Calculated properties

[PBE] In₄AlGa₃As₄Sb₄ (R3m): computed band gap = 0.00 eV
[PBE] niobium(V) oxide (Nb₂O₅) (Pmmn), (0 1 0) facet, film thickness 19.3 Å: electron affinity = 4.55 eV; vs lab value: Nb2O5 (phase not stated): electron affinity 4.25 eV (from conduction band minimum versus vacuum)
[PBEsol] Pb₃Bi₂Sb₄Te₁₂, 2D slab: electron affinity = 4.36 eV
[HSE06@PBE] YBiO2Cl2, sheet: computed band gap = 4.97 eV
[LDA] niobium diphosphide (NbP₂) (C2/m), (1 0 0) facet, film thickness 3.9 Å (remark: doubtful: it includes the strain energy of another functional's geometry): surface energy = 2.36 J/m²
[PBE] ordered Cd₀.₆Zn₀.₄S (Cm), Hᵢ⁰ defect, 30-atom simulation cell, with respect to the elemental phases: formation energy = 1.99 eV
[PBEsol] sodium iodide (NaI) (Fm-3m), V_{I}⁰ defect, 32-atom simulation cell: mean outward shift of the defect site's first shell of neighbours = -0.072 Å, largest shift of a host atom = 0.072 Å
[r2SCAN] ordered Ga₀.₆₂₅Al₀.₃₇₅N (P3m1), Al_{Ga}⁰ defect (site 5 of 5), 48-atom simulation cell, with respect to the elemental phases: formation energy = -1.97 eV